DFT results

formula & symmetry & case & theory & remark & surface energy [J m⁻²] & experimental value \\
\hline
WMoGe$_{2}$Si$_{2}$ & Cmmm, No. 65 & (010) slab, 16.2 Å thick & GGA-PBE & - & 1.65 & - \\
hcp Al & P6$_{3}$/mmc, No. 194 & (10-10) slab, 9.8 Å thick & PET-MAD-S 1.6 (machine-learned potential) & - & 0.96 & Al (Fm-3m): mean surface energy 1.08 J/m² (solid at melting point) \\
VN & F-43m, No. 216 & (110) slab, 4.6 Å thick & DFT-LDA & - & 2.01 & - \\
Co2B & I4/mcm & (101) surface, 8.0 Å film & GGA-PBEsol & - & 3.13 & - \\
Hg3Zn2CdS3Se3 & P31m & (10-10) surface, 18.5 Å film & DFT-LDA & doubtful: it includes the strain energy of another functional's geometry & 0.45 & - \\
CuZnS$_{4}$ & P2$_{1}$/c, No. 14 & (001) slab, 8.9 Å thick & GGA-PBE & - & 0.19 & - \\
NbMoN$_{2}$ & P6$_{3}$/mmc, No. 194 & (11-20) slab, 4.4 Å thick & GGA-PBE & - & 2.57 & - \\
Cu$_{2}$GeSe$_{4}$ & I-42m, No. 121 & (101) slab, 4.8 Å thick & GGA-PBEsol & - & 0.37 & - \\
YCoO3 & R-3c & (11-20) surface, 7.9 Å film & MACE-MPA-0+D3(BJ) (machine-learned potential) & - & 1.23 & - \\
CdZnS$_{2}$ & P3m1, No. 156 & (11-20) slab, 7.9 Å thick & GGA-PBEsol & - & 0.37 & - \\
YNbO$_{4}$ & P2$_{1}$, No. 4 & (100) slab, 10.2 Å thick & vdW-DF-C09 & doubtful: it includes the strain energy of another functional's geometry & 1.37 & - \\
AlVO$_{4}$ & I-4m2, No. 119 & (100) slab, 7.4 Å thick & GGA-PBE & - & 0.08 & - \\
Ta$_{4}$WTiC$_{6}$ & C2/m, No. 12 & (010) slab, 4.7 Å thick & GGA-PBE & - & 3.46 & - \\
InPbTe$_{2}$ & R-3m, No. 166 & (11-20) slab, 6.8 Å thick & PET-OMAD-S (machine-learned potential) & - & 0.41 & - \\
HfZrSi2 & Pmc21 & (010) surface, 15.9 Å film & GGA-PBE & - & 2.27 & - \\
PdSi & P2$_{1}$3, No. 198 & (001) slab, 4.9 Å thick & r²SCAN & doubtful: it includes the strain energy of another functional's geometry & 0.64 & - \\